{"formula": "reaction HCl + Hf(OH)3(OAl(OH)2(H2O)) → Al(OH)3(H2O) + HfCl(OH)3 in aqueous solution", "case": "undissociated molecules at 1 mol/L in pure water, no explicit solvent", "xc": "ωB97M-V/C-PCM//B3LYP-D4", "remark": "checked against only a few measurements", "change in Gibbs energy on reaction at 25 °C [kJ/mol]": -24.8}
{"formula": "amorphous InGaZnO4 of low density (5.24 g/cm³)", "case": "O atom (bonded to 1 Ga and 2 Zn at 1.81 to 1.95 Å), defect-free, quenched sample 6", "xc": "r²SCAN", "remark": "such values missed their lab check; a learned potential made the glass; the sign means little, as η is near 1", "NQCC C_Q for ¹⁷O [MHz]": 4.08, "quadrupolar asymmetry parameter η_Q": 0.98}
{"formula": "gaseous SnCl3(StBu)", "case": "name: (tert-butanethiolato)trichlorotin", "xc": "ωB97M-V//ωB97X-D3(BJ)", "cation energy change on optimisation from the neutral molecule's geometry [eV]": -0.41, "E(anion//anion) − E(anion//neutral) [eV]": -1.22}
{"formula": "gas-phase elimination of an atomic chlorine anion from Mg(SiH3)Cl⁻ to leave Mg(SiH3)", "xc": "ωB97M-V//ωB97X-D3(BJ)", "remark": "not checked against measurements", "dissociation energy (T = 0 K) [eV]": 2.06}
{"formula": "Ti(N(CH3)2) adsorbed on Si-terminated TiSi(210) (axes b < c < a)", "xc": "rev-vdW-DF2", "Bader charge on the adsorbate (net) [e]": 0.44, "work-function difference between the surface with and without the adsorbate, one adsorbate per 0.97 nm² [eV]": -0.99, "upper end of the adsorbate's harmonic vibrational spectrum [cm^-1]": 3014}
{"formula": "gas-phase dissociative ionization e⁻ + RuCpCl(CO) → RuCp(CO) + Cl⁺ + 2 e⁻", "xc": "ωB97M-V//ωB97X-D3(BJ)", "remark": "not checked against measurements", "0 K thermochemical limit for the reaction [eV]": 17.03}
{"formula": "O at the asymmetric 52.2° grain boundary (3 -4 0)/(2 -11 10) (Σ75) in fcc Cu", "case": "lowest arrangement found, 8.34 solute atoms per nm²", "xc": "r²SCAN", "remark": "a lower structure may exist", "min. O-Cu interatomic distance, d_min [angstrom]": 1.85, "average Bader partial charge on solute oxygen atoms [e]": -1.11, "mean Voronoi cell volume of solute O [Å^3]": 9.9}
{"formula": "wurtzite ZnO", "sg": "P63mc", "case": "N on O's site next to interstitial Zn, charge +2, spin 1/2, about C1 symmetry, nucleus: Zn with 3 O at 1.85 to 2.20 Å, 1 N at 1.97 Å and 2 Zn at 2.48 to 2.67 Å, 1.97 Å from the atom with the most spin", "xc": "HSE06", "remark": "the sign means little, as η is near 1", "⁶⁷Zn electric quadrupole coupling e²qQ/h [MHz]": 38.2, "electric field gradient asymmetry parameter": 0.96}
{"formula": "(O2)_i in a-InZnO (In:Zn = 1:3)", "case": "at a site beside a void where it rests at charge 0 as a triplet O2 molecule, with O bonded to Zn at 2.23 Å, and O bonded to In at 2.48 Å, Fermi level at the conduction band minimum, against O2 gas", "xc": "r²SCAN", "remark": "a learned potential made the glass; not checked against measurements, and a related check on crystals missed; without dispersion; one site in one model", "ΔE_f (charge 0) [eV]": 1.31, "ΔE_f (charge -1) [eV]": 0.45}
{"formula": "hydroxylated α-Al2O3(0001), with 5.1 terminal OH and 5.1 bridging OH per nm²", "case": "reaction O-H* + HfCl4 → O-HfCl3* + HCl (first ligand exchange), 1.37 nm² cell", "xc": "HSE06-D3(BJ)//r2SCAN+rVV10", "E_LUMO of the reacted slab vs. vacuum (any gas-phase product removed) [eV]": -2.26}
{"formula": "amorphous InGaZnO_x (In/Ga/Zn molar ratio 5/1/6)", "case": "Ga atom (neighbours O at 1.84, 1.85, 1.86 and 1.87 Å; nearest metal Zn at 2.96 Å; 4.48 Å from the defect) at an O vacancy holding two H (charge +1; as one H on metal and a hydroxyl; the missing O was bonded to 2 In and 1 Ga; nearest metals Ga at 1.9 Å, In at 2.4 Å, In at 2.5 Å, Zn at 3.2 Å and Zn at 3.7 Å)", "xc": "LAK on r2SCAN geometries", "remark": "a learned potential made the glass; this form is never the stable one in HSE06", "integrated s spin density within the atom's PAW sphere [electrons]": 0.004, "spin-up minus spin-down p occupancy of the atom's PAW sphere [electrons]": 0.004, "local d spin magnetization in the PAW sphere [electrons]": 0.001}
{"formula": "BCl3 on the fluorinated (111) surface of bixbyite In2O3 carrying 3.4 bridging F atoms per nm²", "case": "coverage 0.56 per nm², intact", "xc": "r2SCAN+rVV10", "length of the shortest adsorbate-to-surface Cl-In bond [angstrom]": 2.61, "length of the shortest adsorbate-to-surface B-O bond [angstrom]": 1.42, "largest Δd(B-Cl) on adsorption [angstrom]": 0.197}